Calculated properties

the gas-phase ligand exchange SiH(N(CH3)2)3 + GeH4 → SiH2(N(CH3)2)2 + GeH3N(CH3)2 by ωB97M-V//ωB97X-D3(BJ) -> κ$_{Eckart}$ (highest TS, 100 °C) 1.1, κ$_{Eckart}$ (highest TS, 200 °C) 1, κ$_{Eckart}$ (highest TS, 300 °C) 1, κ$_{Eckart}$ (highest TS, 400 °C) 1
scandium diffusion in bulk face-centered cubic rhodium by GGA-PBEsol (remark: the same calculation in r2SCAN missed its lab check) -> activation enthalpy of diffusion, including any defect formation enthalpy 3.85 eV
C$_{2}$H$_{6}$ adsorbed on NH$_{2}$/NH$_{3}$-terminated GaN(0001), 3 NH$_{2}$ and 1 NH$_{3}$ per 4 top Ga atoms, intact molecule, surface coverage 0.95 nm^-2 by r2SCAN+rVV10 (remark: the slab has an unscreened polarization field) -> E$_{def}$(surface) 0.00 eV, deformation energy of the adsorbate 0.00 eV, E$_{int}$ between the deformed adsorbate and surface -0.21 eV, E$_{c}$^nl contribution to E$_{ads}$ -0.14 eV
gas-phase dissociative ionization e⁻ + PMe2(SiMe3) → PMe2 + SiMe3⁺ + 2 e⁻ by B2GP-PLYP-D3(BJ)//ωB97X-D3(BJ) (remark: not checked against measurements) -> thermochemical reaction threshold ΔE(0 K) 9.19 eV
gas-phase reaction ScCl$_{3}$(C4H8O) → ScCl$_{2}$(C4H8O) + Cl, thf: tetrahydrofuran by r2SCAN-D4//ωB97X-D3(BJ) (remark: not checked against measurements) -> 0 K bond dissociation energy 5.33 eV
wurtzite GaN co-doped with Mg (12.5% of cation sites) and W (4.17% of cation sites), unstressed, one Ga$_{40}$Mg$_{6}$W$_{2}$N$_{48}$ SQS, +P to −P along the lowest unconstrained path located, 48 f.u. switched by GGA-PBEsol (remark: not checked against measurements) -> activation barrier for ferroelectric switching 95.1 meV per formula unit
rock salt Zn0.67Mg0.33O with In on 4.17% of the cation sites and compensating vacancies on 2.08% of the cation sites, stress-free, one quasi-random Zn29Mg16In2O48 cell by HSE06 on r2SCAN+rVV10 geometries (remark: not checked against measurements) -> valence band offset relative to the wurtzite phase (anion-aligned) 0.07 eV, CBO with respect to the wurtzite phase (anion-aligned, positive if higher than in wurtzite) 0.60 eV
3C-SiC:Be (F-43m, [Be] = 3.0×10²¹ cm⁻³, 6.25% of Si sites), neutral impurities periodically arranged on sites of -43m symmetry, undoped crystal's r2SCAN cell dimensions, no spin-orbit interaction by r²SCAN (remark: not checked against measurements; another form is close in energy, and other methods may prefer it; the band is ill-defined at some k-points; the mass is rough, as the band is strongly mixed) -> Fermi-surface band velocity as a fraction of the undoped band's, corrected for folding by the dopant superlattice 0.92
reaction Ni(iPr-amd)2* → Ni(iPr-amd)* + iPr-amd* on Al/Ni-terminated NiAl(110) precovered with 0.6 iPr-amd per nm², 1.64 nm² cell, iPr-amd: N,N'-diisopropylacetamidinate by r2SCAN+rVV10//rev-vdW-DF2 (remark: the same calculation in rev-vdW-DF2 missed its lab check on clean surfaces' barriers; the layer rearranges into a higher form than its reference, and a lower one may exist; the barrier may be far too high, as the path may not begin at the reactant's lowest pose; the barrier may be far too high, as the top wasn't joined to the reactant; no saddle, as the path falls straight to the products) -> energy barrier of the proposed pathway from the adsorbed reactant 0.79 eV
amorphous oxide with a metal composition of In:Ga:Zn = 3:2:1, O atom (bonded to 1 In and 3 Ga; to 1 In and 2 Ga without the defect; 3.23 Å from the defect) at an O vacancy holding two H (charge +2; as one H on metal and a hydroxyl; the missing O was bonded to 2 In and 2 Ga; nearest metals Ga at 1.7 Å, In at 2.3 Å, In at 2.4 Å, Ga at 2.6 Å and In at 3.5 Å) by LAK on r2SCAN geometries (remark: such values missed their lab check; a learned potential made the glass; the sign means little, as η is near 1) -> ¹⁷O quadrupole coupling C_Q (eQV_zz/h) -1.32 MHz
Mo(C$_{6}$H$_{6}$)$_{2}$* → Mo(C$_{6}$H$_{6}$)* + C$_{6}$H$_{6}$* on hex. MoSi$_{2}$(10$\bar{1}$1) (Si-term.) by rev-vdW-DF2 (remark: this method missed its lab check; DFT didn't follow the whole path) -> activation energy from the adsorbed reactant 1.00 eV, transition-state energy referenced to the vapor-phase reactant -0.21 eV
reaction Hf(NH2)CpCl2* → Hf(NH2)Cl2* + (Cp)* on Hf/N-terminated HfN(100) by optB88-vdW//rev-vdW-DF2 (remark: this method puts whole depositions too far uphill) -> reaction energy relative to isolated adsorbed species, without coadsorbate interactions 0.51 eV
rhombohedral MoS$_{2}$, K$_\text{Mo}$ defect, Δμ$_{i}$ = 0 for all elements, relative to the elemental phases by rev-vdW-DF2 with HSE06 band edges (remark: not checked against measurements) -> defect formation energy E^f for a mid-gap Fermi level 6.94 eV, q minimizing the formation energy E$_{f}$(q) at E$_{F}$ = E$_{g}$/2 above the VBM -1 e
anatase TiO$_{2}$ (I4$_{1}$/amd), Co$_\text{Ti}$ defect, charge 0, spin 1/2, about C2v symmetry, nucleus: O with 1 Co at 1.77 Å and 2 Ti at 2.00 Å, 1.77 Å from the atom with the most spin by r2SCAN on HSE06 geometries (remark: a lower, rearranged state exists) -> electric quadrupole interaction constant eQV_zz/h of O-17 -3.69 MHz, spin density integrated over the atom's Voronoi cell 0.179 electrons
polar orthorhombic (Pca21) HfO$_{2}$ with In on 6.25% of the cation sites and compensating vacancies on 1.56% of the O sites, lattice-matched to the polar phase's (111) plane under 0% biaxial strain, own minimum-energy orientation, cation disorder from a single Hf$_{30}$In$_{2}$O$_{63}$ SQS by HSE06 on r2SCAN+rVV10 geometries (remark: not checked against measurements) -> HOMO energy relative to the polar Pca2_1 film, anion-aligned 0.00 eV, conduction-band offset relative to the polar Pca21 film (anion-aligned) 0.00 eV
P on Si's site with added H near the interface of HfO2/SiO2 on Si0.75Ge0.25(001) strained to Si, 7.3 Å into the Si0.75Ge0.25 from interface 1, the upper (001) face of Si0.75Ge0.25 against SiO2 by HSE (remark: one site in one model; the passivant doesn't stay bonded at the defect; not checked against measurements) -> hydrogen binding energy relative to the interstitial 6.6 Å inside Si$_{0.75}$Ge$_{0.25}$, with the Fermi level at the valence band maximum of Si$_{0.75}$Ge$_{0.25}$ (positive if bound) -0.33 eV
amorphous oxide with a metal composition of In:Ga:Zn = 1:1:2, Zn atom (bonded to 4 O; 3.53 Å from the defect) at an O vacancy holding one H (charge -1; as H on metal; the missing O was bonded to 1 In and 3 Zn; nearest metals Zn at 1.7 Å, In at 1.8 Å, Zn at 2.2 Å, Zn at 2.5 Å and Zn at 3.5 Å) by r²SCAN (remark: not checked against measurements; a learned potential made the glass; it may ionize in a larger cell; metals trap two of the electrons, and in HSE06 such forms are almost never as stable as charge +1; without the cell's charged background, about 0.2 eV higher per unit of positive charge; with the core hole its sign may differ) -> initial-state ΔBE(Zn 1s) vs. the Zn mean in the defect-free film 0.27 eV, Zn 1s binding energy shift in the initial-state approximation, relative to the same atom without the defect 0.03 eV
diamond (Fd-3m) with As on 3.12% of the C sites (5.5×10²¹ cm⁻³), periodic array of neutral dopants, at the undoped r2SCAN lattice, no spin-orbit coupling by HSE06 on r2SCAN geometries (remark: not checked against measurements) -> E$_{F}$ − E$_{C}$ (rigid-band approximation, undoped host at the same electron concentration) 0.654 eV, N(E$_{F}$) of the undoped host with rigid bands filled to the same electron concentration 1.5e+22 per eV per cm³
tetragonal AlInP$_{2}$ (P$\bar{4}$m2), Mo$_\text{In}$ defect by r2SCAN with HSE06 band edges (remark: such peaks were too low in GaN) -> E$_{em}$ (radiative h⁺ capture, initial charge 0) 1.03 eV
gaseous SeH(NiPr2), name: (diisopropylamido)hydridoselenium by binary-encounter-Bethe (BEB) theory on Hartree-Fock orbitals with an ωB97M-V threshold (remark: not checked against measurements) -> electron-impact TICS at 70 eV 22.5 Å², electron-impact TICS at 100 eV 21.8 Å², electron-impact TICS at 200 eV 17.1 Å², electron-impact TICS at 500 eV 9.92 Å², electron-impact TICS at 1000 eV 5.99 Å²
amorphous oxide with a metal composition of In:Ga:Zn = 2:3:1, Ga atom (bonded to 4 O; 3.49 Å from the defect) at an O vacancy holding one H (charge -1; as H on metal; the missing O was bonded to 2 In and 2 Ga; nearest metals Ga at 1.8 Å, In at 2.4 Å, Ga at 2.5 Å, In at 3.1 Å and In at 3.3 Å) by LAK on r2SCAN geometries (remark: such values missed their lab check; a learned potential made the glass; it may ionize in a larger cell; metals trap two of the electrons, and in HSE06 such forms are almost never as stable as charge +1) -> nuclear quadrupole coupling constant C_Q of ⁷¹Ga 13.1 MHz
C(100)-(2×1):H diamond, one H per dimer atom, loaded with 2.0 adsorbed HCl per nm², 1.01 nm² surface cell by r2SCAN+rVV10 (remark: a rebuilt layer, which a real surface needn't reach) -> average Bader charge on added Cl atoms coordinated to 1 C -0.33 e, mean length of the Cl-C bonds formed by added Cl with C coordination number 1 1.839 angstrom
RuO$_{4}$* dissociation to RuO$_{3}$* + O* on NH/Ru(10$\bar{1}$5) with 8.9 NH species/nm², surface cell area 1.35 nm² by r2SCAN+rVV10//rev-vdW-DF2 (remark: the same calculation in rev-vdW-DF2 missed its lab check on clean surfaces' barriers; the layer rearranges into a higher form than its reference, and a lower one may exist; no saddle, as the path falls straight to the products; further bonds break past the saddle) -> energy barrier of the proposed pathway from the adsorbed reactant 0.15 eV, peak energy of the proposed reaction pathway with respect to the gaseous reactant -5.03 eV
near-interface As_Ga in the Al$_{2}$O$_{3}$/As-terminated GaAs(001) system, 2.5 Å into GaAs from interface 2, lower As-terminated (001) GaAs against Al$_{2}$O$_{3}$, site bonded to 4 As by TASK (remark: one site in one model; shallow levels aren't counted) -> stable charge from the valence band maximum to the conduction band minimum of GaAs 0.00 e
gas-phase ion-pair formation e⁻ + SeMe(NHtBu) → Se(NHtBu)⁺ + CH3⁻ + e⁻ by r2SCAN-D4//ωB97X-D3(BJ) (remark: not checked against measurements) -> thermochemical reaction threshold ΔE(0 K) 9.92 eV
near-interface H interstitial at Si$_{3}$N$_{4}$ on GaN(1$\bar{1}$00), 2.2 Å from interface 2 on the GaN side, binds 1 N when charged +1 and 3 Ga when charged -1 by HSE (remark: one site in one model; its rebonding leaves an atom further out short of a bond; this method missed its lab check) -> E$_{t}$ − E$_{v}$ (+1/-1), GaN 3.00 eV, E$_{CBM}$(GaN) − ε(+1/-1) 0.21 eV, (+1/-1) charge transition level above the a-Si$_{3}$N$_{4}$ VBM 2.00 eV, separation between the amorphous Si$_{3}$N$_{4}$ conduction-band edge and the +1/-1 trap level, E$_{C}$ − E$_{t}$ 2.44 eV
amorphous gallium-zinc oxide (1:5 Ga:Zn), O atom (bonded to 4 Zn; 3.20 Å from the defect) at interstitial H (charge -1; as a hydroxyl; nearest metals Zn at 2.5 Å, Zn at 2.5 Å, Zn at 2.8 Å, Zn at 2.9 Å and Ga at 3.0 Å) by r²SCAN (remark: not checked against measurements; a learned potential made the glass; metals trap two of the electrons, and in HSE06 such forms are almost never as stable as charge +1; includes a lasting rearrangement of the glass; without the cell's charged background, about 0.2 eV higher per unit of positive charge; with the core hole its sign may differ) -> initial-state ΔBE(O 1s) vs. the O mean in the defect-free film 0.53 eV, O 1s binding energy shift in the initial-state approximation, relative to the same atom without the defect 0.16 eV
amorphous Ga-Zn oxide (Ga:Zn = 5:1), Ga atom (bonded to 5 O; to 4 O without the defect; 3.33 Å from the defect) at interstitial H (charge -1; as a hydroxyl; nearest metals Zn at 2.5 Å, Ga at 2.5 Å, Ga at 2.5 Å, Ga at 2.6 Å and Ga at 2.8 Å) by r²SCAN (remark: not checked against measurements; a learned potential made the glass; metals trap two of the electrons; includes a lasting rearrangement of the glass; without the cell's charged background, about 0.2 eV higher per unit of positive charge; with the core hole its sign may differ) -> initial-state ΔBE(Ga 1s) vs. the Ga mean in the defect-free film -0.26 eV, Ga 1s binding energy shift in the initial-state approximation, relative to the same atom without the defect -0.14 eV
rutile GeO2 (P42/mnm), Cu on Ge's site, charge +1, spin 2, about C2v symmetry, nucleus: Cu with 6 O at 1.90 to 1.98 Å, part of the defect and with the most spin by HSE -> spin density integrated over the atom's Voronoi cell 1.119 electrons, s contribution to the site's PAW-sphere spin magnetisation -0.010 electrons, net p-electron spin within the atom's projector augmented-wave sphere -0.015 electrons, d-projected spin magnetization within the atom's PAW sphere 1.145 electrons
non-crystalline As$_{2}$Se$_{3}$, reaction Se-Se + H2 → Se-H + H-Se of one molecule with one Se-Se bond, at one 2.37 Å bond picked for a low transition state, with the attacked Se bonded to 1 Se and 1 As, and the leaving Se to 1 Se and 1 As at an angle of 86° to the bond, at the transition state by r2SCAN+rVV10 (remark: a learned potential made the glass; other bonds change too) -> Bader charge on the attacked Se atom -0.08 e, Bader charge q(Se) of the leaving atom -0.29 e, partial charge (Bader) on the attacking H of the molecule -0.11 e, Bader charge of the transferred hydrogen 0.13 e
amorphous InGaZnO$_{4}$ (a-InGaZnO$_{4}$), O atom (bonded to 1 In and 2 Ga; 3.61 Å from the defect) at an O vacancy (charge +2; the missing O was bonded to 1 In and 2 Zn; nearest metals Zn at 2.0 Å, In at 2.2 Å, Zn at 2.4 Å, Ga at 2.7 Å and Ga at 2.7 Å) by r²SCAN (remark: not checked against measurements; a learned potential made the glass; without the cell's charged background, about 0.2 eV higher per unit of positive charge; with the core hole its sign may differ) -> initial-state ΔBE(O 1s) vs. the O mean in the defect-free film 0.13 eV, O 1s binding energy shift in the initial-state approximation, relative to the same atom without the defect -0.04 eV
amorphous Ta2O5 with 4.7 OH per nm², reaction O-H* + O-Ta(NtBu)(NEt2)2* → (O)2Ta(NtBu)(NEt2)* + HNEt2 (later ligand exchange; following O-H* + Ta(NtBu)(NEt2)3 → O-Ta(NtBu)(NEt2)2* + HNEt2; the grafted Ta is bonded to one O of the surface), 1.27 nm² cell by transition-state theory on HSE06-D3(BJ)//r2SCAN+rVV10 (remark: r2SCAN+rVV10 missed its lab check on barriers; may be largely strain; one patch of a glass that a learned potential made; other bonds change too; the starting surface has a lower form) -> log k (base 10, s⁻¹), 100 °C 6.0, log k (base 10, s⁻¹), 200 °C 7.4, log k (base 10, s⁻¹), 300 °C 8.3, log k (base 10, s⁻¹), 400 °C 8.9